Computed values

An O atom (bonded to 2 In and 1 Zn; 3.24 Å from the defect) at interstitial H (charge -1; as H on metal; nearest metals Zn at 1.7 Å, In at 1.8 Å, Zn at 2.7 Å, Zn at 2.8 Å and Zn at 3.0 Å) in amorphous In-Ga-Zn oxide (In:Ga:Zn = 2:1:3) was studied in LAK on r2SCAN geometries (remark: such values missed their lab check; a learned potential made the glass; usually not the lowest form at this charge; includes a lasting rearrangement of the glass), where its quadrupole coupling C_Q of ¹⁷O equals 4.27 MHz.
gaseous Ni(NH2) (name: amidonickel) was studied in binary-encounter-Bethe (BEB) theory on G0W0 levels//ωB97X-D3(BJ) (remark: not checked against measurements), where its total electron-impact ionization cross section at 8 eV equals 0.0196 Å², its total electron-impact ionization cross section at 10 eV equals 0.465 Å², its total electron-impact ionization cross section at 12 eV equals 1.09 Å², its total electron-impact ionization cross section at 15 eV equals 2.03 Å², its total electron-impact ionization cross section at 20 eV equals 3.48 Å² and its total electron-impact ionization cross section at 30 eV equals 5.40 Å².
Within PBEsol on r2SCAN geometries, an extra Ni atom in amorphous SiOₓ with x = 1.75 (mean over cells' lowest sites) (remark: not checked against measurements; the glass is a bond-switching model) is found to have a transition level above valence band (+1/0) of 0.73 eV and a transition level above valence band (0/-1) of 3.53 eV.
cyclo[CH2CH2CH2CHCHCH]* on Ir(100) was studied in rev-vdW-DF2 (remark: this method missed its lab check), where its formation energy (against CH4(g) and H2(g)) equals 3.48 eV.
A Cl atom (bonded to 4 Ta of the surface) of reacted WCl5 (split into ClW (on Ta) and 4 × Cl (on Ta)) on bare Ta(110) (coverage 0.81 per nm²) was studied in r2SCAN on r2SCAN+rVV10 geometries (remark: other products may be lower), where its Bader charge of Cl (ground state) equals -0.71 e, its Bader charge of Cl (with the core hole, counting its charge) equals -0.16 e and its adsorbate's gain of Bader electrons with the core hole (which overstates the charge transfer) equals 0.49.
oxygen vacancy in amorphous In–Si–O (In:Si = 14:1) (site mean) was studied in DD-PBE0 + transition-state theory with r2SCAN prefactors (remark: a learned potential made the glass; not checked against measurements; only 6 of 24 sites gave a value; in r2SCAN it would probably ionise first at most sites; a larger cell would probably lower r2SCAN's barrier at most sites), where its log10 of the lowest-barrier hop's rate per second (charge 0, the vacancy moves, at 100 °C) equals -7.1, its log10 of the lowest-barrier hop's rate per second (charge 0, the vacancy moves, at 250 °C) equals -1.2 and its log10 of the lowest-barrier hop's rate per second (charge 0, the vacancy moves, at 400 °C) equals 2.1.
Within collision-limit rate theory on PBE0-D3(BJ)//ωB97X-D3(BJ), the abstraction by Br in the gas phase, Al(CH3CH(CH3)O)(CH3)2 + Br → Al(CH3CH(CH2)O)(CH3)2 + HBr (remark: no saddle was found, and the real rate may be far lower; the pair may be trapped as a complex) is found to have a log10 of an upper bound on the rate constant in cm³ molecule⁻¹ s⁻¹ (100 °C, high-pressure limit) of -16.2, a log10 of an upper bound on the rate constant in cm³ molecule⁻¹ s⁻¹ (200 °C, high-pressure limit) of -14.4, a log10 of an upper bound on the rate constant in cm³ molecule⁻¹ s⁻¹ (300 °C, high-pressure limit) of -13.2 and a log10 of an upper bound on the rate constant in cm³ molecule⁻¹ s⁻¹ (400 °C, high-pressure limit) of -12.3.
Within HISS, In on Hf's site next to Nb on Hf's site in monoclinic HfO2 (P21/c) (net spin 0 μB at charge 0 and 1 μB at charge -1) (remark: such values missed their lab check) is found to have an emission width at 0 K (electron capture at charge 0) of 0.61 eV.
Within r2SCAN, migration of the N interstitial in cubic niobium monocarbide (Fm-3m, no. 225) (at the highest-energy saddle point for 3D diffusion, N coordinated by 4 C and 4 Nb) (remark: rough, from a coarse k-mesh) is found to have a relaxation volume of 9.2 Å³.
Sb on 1L 1T-SnS2 (one adsorbed atom) was studied in r2SCAN+rVV10 (remark: this method missed its lab check on barriers; may depend on the cell and k-mesh), where its hopping diffusion barrier in the easiest direction equals 0.202 eV.
An O atom (neighbours Zn at 1.91 Å (which has 4 O), Zn at 1.97 Å (4 O), Zn at 2.02 Å (4 O), In at 2.25 Å (6 O)) in amorphous In-Zn oxide (In:Zn = 1:5) (defect-free, quenched sample 1, 1 eV broadening, energy scale calibrated to ZnO's measured peak) was studied in r2SCAN with half a core hole (remark: such values missed their lab check; a learned potential made the glass), where its onset of the O K-edge absorption (where the cross-section reaches 0.25 Mb) equals 532.02 eV, its centroid of the O K-edge absorption (over 528 to 548 eV) equals 538.76 eV, its peak energy of the O K-edge absorption (1st of 4 peaks) equals 534.2 eV, its peak energy of the O K-edge absorption (2nd of 4 peaks) equals 537.1 eV, its peak energy of the O K-edge absorption (3rd of 4 peaks) equals 539.5 eV and its peak energy of the O K-edge absorption (4th of 4 peaks) equals 546.8 eV.
N_P-Si_Ga in cubic gallium(III) phosphide (charge -1, Cs symmetry, local vibrational mode: the 3rd highest of 8, in a phonon gap) was studied in r2SCAN, where its share of the mode's kinetic energy (on a P 2.43 Å from the defect's Si) equals 0.03.
Within PBEsol, F randomly substituted for Ru in tetragonal Al3Ru2 (I4/mmm, no. 139) (c = 6.0/100 per lattice site, or 15% relative to Ru sites only) (remark: many defects may have changed form on relaxing; not fully relaxed) is found to have a density of states at the Fermi level of 0.28 states/(eV atom).
Within RPBE//r2SCAN+rVV10, the etch step (*CH2)Si(CH3)3 + HF(g) → *CH3 + SiF(CH3)3(g) (HF breaking the last Si-C back bond) on α-cristobalite SiO2(101) with 4.9 single silanols per nm² (1.63 nm² cell) (remark: r2SCAN+rVV10 missed its lab check on barriers) is found to have an activation barrier (from the adsorbed state) of 1.62 eV, a transition-state energy (relative to the separated reactants) of 1.18 eV and a reverse barrier (from the adsorbed products) of 2.81 eV.
Within PBEsol, atomic C_ads on the (100) face of cubic titanium mononitride (Fm-3m, no. 225) (unreconstructed vicinal (501) surface, steps along [010], terrace width 10.5 Å, one C per 8.4 Å of step length, C at a mid-terrace site coordinated to 1 terrace N) (remark: converged only to about 0.04 eV) is found to have a change in the work function from the clean surface's (the lower of its 2 distinct values) of 0.51 eV and a change in the work function from the clean surface's (the higher of its 2 distinct values) of 0.60 eV.
Within r2SCAN+rVV10, (Mg, W)-codoped w-GaN with Mg on 25% and W on 8.33% of cation sites (zero pressure, single Ga32Mg12W4N48 SQS realization, uniform (no nucleation or domain walls) switching through the layered hexagonal structure) (remark: not checked against measurements) is found to have a switching barrier of 257.4 meV per formula unit, an energy of the reversed state relative to the start, with the dopants left in place of 18.1 meV per formula unit and a spontaneous polarization (half the charge switched along c) of 126.8 μC/cm².